Simulation summary

1. SrTa₄O₁₁ [P6₃22]: r2SCAN+rVV10 shear modulus G 45 GPa, E 126 GPa
2. Cu₅Ga₉Se₁₆ [P4̄m2]: HSE06 computed direct band gap 1.15 eV, computed SOC-corrected band gap 1.07 eV